Q: What does HSE06 on r²SCAN+rVV10 geometries give for V_N at a (10-10) 180° domain wall in wurtzite GaN (zigzag-type IDB*, defect charge state +1, defect coverage of one per 99 Å² of wall, planar wall displacement) (remark: not checked against measurements; uncorrected for its images' field, which can attract the wall)?
A: The barrier to the wall stepping through the defect in the more favourable direction is 2.950 eV, the Eb (wall step through the defect, harder direction) is 3.175 eV, the Ea for domain-wall motion past the defect (overall, easy direction) is 3.671 eV and the overall energy barrier for the domain wall to pass the defect, harder direction is 3.686 eV.

Task: estimate the r²SCAN on r²SCAN+rVV10 geometries result for substitutional Cr on the Al site at the 180° domain wall lying in the (11-20) plane of wurtzite AlN (armchair inversion domain boundary, defect charge state 0, one defect per 107 Å² of wall area, wall kept planar as it moves) (remark: not checked against measurements).
Answer: barrier to the wall stepping through the defect in the more favourable direction 1.857 eV, Eb (wall step through the defect, harder direction) 1.857 eV, Ea for domain-wall motion past the defect (overall, easy direction) 2.272 eV, overall energy barrier for the domain wall to pass the defect, harder direction 2.306 eV and DW migration barrier, defect-free, same wall area 2.048 eV

Q: What does r²SCAN+rVV10 give for Li-site K at the (11-20) 180° domain boundary in R3c LiNbO3 (Y wall, defect charge 0, fractional position (0.25, 0.25, 0.25) in the non-polar parent's rhombohedral cell, areal density one defect per 82 Å²) (remark: not checked against measurements)?
A: The barrier to the wall stepping through the defect in the more favourable direction is 0.077 eV, the Eb (wall step through the defect, harder direction) is 0.161 eV, the Ea for domain-wall motion past the defect (overall, easy direction) is 0.340 eV, the overall energy barrier for the domain wall to pass the defect, harder direction is 0.340 eV and the DW migration barrier, defect-free, same wall area is 0.212 eV.

Q: What does LDA on r²SCAN+rVV10 geometries give for substitutional B on the Al site at the 180° domain wall lying in the (10-10) plane of wurtzite AlN (zigzag-type IDB*, defect charge state 0, defect coverage of one per 93 Å² of wall, planar wall displacement) (remark: not checked against measurements)?
A: The barrier to the wall stepping through the defect in the more favourable direction is 2.765 eV, the Eb (wall step through the defect, harder direction) is 2.803 eV, the Ea for domain-wall motion past the defect (overall, easy direction) is 3.113 eV, the overall energy barrier for the domain wall to pass the defect, harder direction is 3.114 eV and the DW migration barrier, defect-free, same wall area is 2.976 eV.

Q: What does PBEsol on r²SCAN+rVV10 geometries give for Ca dopant on the Hf site at the 180° (010) domain wall in orthorhombic Pca2_1 Hf0.5Zr0.5O2 (opposite sign of tetragonal distortion in the two domains, no polar-layer offset, local Pbca structure, cations layered along [001], defect of charge -2 at fractional coordinates (0, 0, 0) of the paraelectric parent, wall area 53 Å² per defect, oxygen crosses the cation plane as the wall moves) (remark: not checked against measurements; uncorrected for its images' field, which can attract the wall)?
A: The barrier to the wall stepping through the defect in the more favourable direction is 0.838 eV, the Eb (wall step through the defect, harder direction) is 0.893 eV, the Ea for domain-wall motion past the defect (overall, easy direction) is 0.838 eV and the overall energy barrier for the domain wall to pass the defect, harder direction is 0.899 eV.

Task: estimate the r²SCAN on r²SCAN+rVV10 geometries result for N dopant on the O site at the 180° (100) domain wall in orthorhombic Pca2_1 Hf0.5Zr0.5O2 (tetragonal mode preserved across the wall, polar layers in registry, layered cation order along c, q = -1, defect at (0.25, 0.75, 0.25) in the nonpolar parent cell, 3-fold coordinated O site, one defect per 51 Å² of wall, wall motion with O remaining in its cation tetrahedron) (remark: not checked against measurements; the fixed cell favours places midway through a step; depends on the cell's width; uncorrected for its images' field, which can attract the wall).
Answer: barrier to the wall stepping through the defect in the more favourable direction 0.226 eV, Eb (wall step through the defect, harder direction) 0.333 eV, Ea for domain-wall motion past the defect (overall, easy direction) 0.365 eV and overall energy barrier for the domain wall to pass the defect, harder direction 0.402 eV

Task: estimate the HSE06 on r²SCAN+rVV10 geometries result for Y in place of Zr at the 180° domain wall on (100) in polar orthorhombic (Pca21) ZrO2 (with the tetragonal pattern kept and the polar layers in register, charge -1, defect at (0, 0, 0) of the non-polar parent's cell, one defect per 51 Å² of wall, wall moving with oxygen staying in its cation tetrahedron) (remark: not checked against measurements; the fixed cell favours places midway through a step; depends on the cell's width; uncorrected for its images' field, which can attract the wall).
Answer: barrier to the wall stepping through the defect in the more favourable direction 0.024 eV, Eb (wall step through the defect, harder direction) 0.029 eV, Ea for domain-wall motion past the defect (overall, easy direction) 0.273 eV and overall energy barrier for the domain wall to pass the defect, harder direction 0.276 eV

Task: estimate the HSE06 on r²SCAN+rVV10 geometries result for Si dopant on the Hf site at the 180° (010) domain wall in orthorhombic Pca2_1 HfO2 (Pbca-type wall (tetragonal X2⁻ mode changes sign, polar layers in register), net charge 0, defect at fractional position (0, 0, 0) of the nonpolar parent, wall area 53 Å² per defect, wall migration by the shift-across path (O crosses the cation plane)) (remark: not checked against measurements).
Answer: barrier to the wall stepping through the defect in the more favourable direction 0.461 eV, Eb (wall step through the defect, harder direction) 0.916 eV, Ea for domain-wall motion past the defect (overall, easy direction) 1.343 eV, overall energy barrier for the domain wall to pass the defect, harder direction 1.349 eV and DW migration barrier, defect-free, same wall area 0.930 eV

Task: estimate the r²SCAN+rVV10 result for Zn in place of Li at the 180° domain wall on (11-20) in R3c LiNbO3 (the Y wall, charge +1, defect at (0.25, 0.25, 0.25) of the non-polar parent's rhombohedral cell, one defect per 82 Å² of wall) (remark: not checked against measurements; uncorrected for its images' field, which can attract the wall).
Answer: barrier to the wall stepping through the defect in the more favourable direction 0.222 eV, Eb (wall step through the defect, harder direction) 0.241 eV, Ea for domain-wall motion past the defect (overall, easy direction) 0.275 eV and overall energy barrier for the domain wall to pass the defect, harder direction 0.281 eV

Task: estimate the LDA on r²SCAN+rVV10 geometries result for V_N at a (10-10) 180° domain wall in wurtzite AlN (zigzag-type IDB*, defect charge state +3, defect coverage of one per 185 Å² of wall, planar wall displacement) (remark: not checked against measurements; the path didn't fully converge; uncorrected for its images' field, which can attract the wall).
Answer: barrier to the wall stepping through the defect in the more favourable direction 3.998 eV, Eb (wall step through the defect, harder direction) 4.968 eV, Ea for domain-wall motion past the defect (overall, easy direction) 6.314 eV and overall energy barrier for the domain wall to pass the defect, harder direction 6.324 eV

Task: estimate the HSE06 on r²SCAN+rVV10 geometries result for O-site N at the (11-20) 180° domain boundary in R3c LiNbO3 (Y wall, defect charge -1, fractional position (0.875, 0.25, 0.625) in the non-polar parent's rhombohedral cell, areal density one defect per 82 Å²) (remark: not checked against measurements; uncorrected for its images' field, which can attract the wall).
Answer: barrier to the wall stepping through the defect in the more favourable direction 0.175 eV, Eb (wall step through the defect, harder direction) 0.178 eV, Ea for domain-wall motion past the defect (overall, easy direction) 0.297 eV and overall energy barrier for the domain wall to pass the defect, harder direction 0.298 eV

Task: estimate the r²SCAN+rVV10 result for substitutional Hf on the Al site at the 180° domain wall lying in the (21-30) plane of wurtzite AlN (an IDB* broken by a kink at every 2.5 cells, which steps forward by shifting these kinks along, carrying one defect of charge +1 on every 82 Å² of wall) (remark: not checked against measurements; uncorrected for its images' field, which can attract the wall).
Answer: barrier to the wall stepping through the defect in the more favourable direction 0.751 eV, Eb (wall step through the defect, harder direction) 0.760 eV, Ea for domain-wall motion past the defect (overall, easy direction) 1.081 eV and overall energy barrier for the domain wall to pass the defect, harder direction 1.087 eV

Q: What does r²SCAN+rVV10 give for N dopant on the O site at the 180° (100) domain wall in orthorhombic Pca2_1 HfO2 (with the tetragonal pattern reversed and the polar layers in register, charge -1, defect at (0.25, 0.25, 0.25) of the non-polar parent's cell, 4-fold O site, one defect per 51 Å² of wall, wall moving with oxygen crossing the cation plane) (remark: not checked against measurements; uncorrected for its images' field, which can attract the wall)?
A: The barrier to the wall stepping through the defect in the more favourable direction is 0.055 eV, the Eb (wall step through the defect, harder direction) is 0.188 eV, the Ea for domain-wall motion past the defect (overall, easy direction) is 0.254 eV and the overall energy barrier for the domain wall to pass the defect, harder direction is 0.255 eV.

Task: estimate the r²SCAN+rVV10 result for a vacancy of O at the 180° domain wall on (010) in polar orthorhombic (Pca21) Hf0.5Zr0.5O2 (with the tetragonal pattern reversed and the polar layers in register, which is locally Pbca, cations ordered in planes that alternate along c, charge +1, defect at (0.25, 0.75, 0.25) of the non-polar parent's cell, 3-fold O site, one defect per 53 Å² of wall, wall moving with oxygen crossing the cation plane) (remark: not checked against measurements; uncorrected for its images' field, which can attract the wall).
Answer: barrier to the wall stepping through the defect in the more favourable direction 0.739 eV, Eb (wall step through the defect, harder direction) 0.844 eV, Ea for domain-wall motion past the defect (overall, easy direction) 0.886 eV and overall energy barrier for the domain wall to pass the defect, harder direction 0.887 eV

Q: What does r²SCAN+rVV10 give for Zr replacing Ti at the 180° (110) DW in tetragonal-phase PbTiO3 (film lattice parameters a and b pinned to SrTiO3, defect charge 0, on site (0.5, 0.5, 0.5) of the non-polar prototype cell, one defect in every 91 Å² of wall plane) (remark: not checked against measurements)?
A: The barrier to the wall stepping through the defect in the more favourable direction is 0.113 eV, the Eb (wall step through the defect, harder direction) is 0.113 eV, the Ea for domain-wall motion past the defect (overall, easy direction) is 0.428 eV, the overall energy barrier for the domain wall to pass the defect, harder direction is 0.428 eV and the DW migration barrier, defect-free, same wall area is 0.339 eV.

Task: estimate the LDA on r²SCAN+rVV10 geometries result for C in place of N at the 180° domain wall on (21-30) in wurtzite AlN (an IDB* with a kink every 2½ cells, whose step moves those kinks, at -2% biaxial strain across the polar axis, charge -1, one defect per 81 Å² of wall) (remark: not checked against measurements; uncorrected for its images' field, which can attract the wall).
Answer: barrier to the wall stepping through the defect in the more favourable direction 1.062 eV, Eb (wall step through the defect, harder direction) 1.063 eV, Ea for domain-wall motion past the defect (overall, easy direction) 1.326 eV and overall energy barrier for the domain wall to pass the defect, harder direction 1.336 eV

Q: What does r²SCAN+rVV10 give for a proton bound to O at the 180° domain wall on (100) in tetragonal BaTiO3 (biaxially clamped to SrTiO3 along a and b, defect charge state +1, located at (0.5, 0, 0.5) of the paraelectric parent cell, periodic wall area 65 Å² per defect, wall moved without bending) (remark: not checked against measurements; the path didn't fully converge; uncorrected for its images' field, which can attract the wall)?
A: The barrier to the wall stepping through the defect in the more favourable direction is 0.397 eV, the Eb (wall step through the defect, harder direction) is 0.397 eV, the Ea for domain-wall motion past the defect (overall, easy direction) is 0.397 eV and the overall energy barrier for the domain wall to pass the defect, harder direction is 0.397 eV.

Task: estimate the PBEsol on r²SCAN+rVV10 geometries result for Nb dopant on the Hf site at the 180° (100) domain wall in orthorhombic Pca2_1 HfO2 (tetragonal mode in phase across the wall, in-register polar layers, +1 charge state, defect position (0, 0, 0) in nonpolar parent cell units, one defect every 51 Å² of wall, non-crossing wall motion (O within its cation tetrahedron)) (remark: not checked against measurements; the fixed cell favours places midway through a step; depends on the cell's width; uncorrected for its images' field, which can attract the wall).
Answer: barrier to the wall stepping through the defect in the more favourable direction 0.512 eV, Eb (wall step through the defect, harder direction) 0.514 eV, Ea for domain-wall motion past the defect (overall, easy direction) 0.512 eV and overall energy barrier for the domain wall to pass the defect, harder direction 0.514 eV

Task: estimate the LDA on r²SCAN+rVV10 geometries result for La dopant on the Hf site at the 180° (010) domain wall in orthorhombic Pca2_1 HfO2 (tetragonal mode in phase across the wall, in-register polar layers, -1 charge state, defect position (0, 0, 0) in nonpolar parent cell units, one defect every 53 Å² of wall, non-crossing wall motion (O within its cation tetrahedron)) (remark: not checked against measurements; no true barrier, as the top lies below an end in this method; uncorrected for its images' field, which can attract the wall).
Answer: barrier to the wall stepping through the defect in the more favourable direction -0.011 eV and Eb (wall step through the defect, harder direction) 0.482 eV